Computed values

| compound | case | method | remark | time of maximum E_pot [fs] | distance of the primary knock-on atom (PKA) from its initial position when the potential energy is highest [Å] | shortest Ga-Ga interatomic distance in the supercell during the trajectory [Å] | minimum Ga–In distance reached in the cell [Å] | minimum Ga–O distance reached in the cell [Å] | minimum Ga–Zn distance reached in the cell [Å] |
|---|---|---|---|---|---|---|---|---|---|
| indium gallium zinc oxide (InGaZnO4) | struck O lattice atom, layered, Ga/Zn-ordered structure, axes b < a < c, bonded to 1 Ga and 3 In, 182-atom cell at 0 K, kicked along [-1 0.49 -0.37], 60° from pointing at a bonded neighbour, on a line that passes 0.8 Å from the Zn atom 3.7 Å ahead, one trajectory after a recoil of 20.6 eV | r²SCAN molecular dynamics | may be off, as a trajectory didn't conserve energy well | 109.3 | 3.29 | 2.60 | 3.05 | 1.60 | 2.44 |